Computed values

Formula  Space group  Functional  Volume [Å³/atom]
monoclinic Li₇Mn₂₀O₄₀  Cm, no. 8  r2SCAN+U  10.5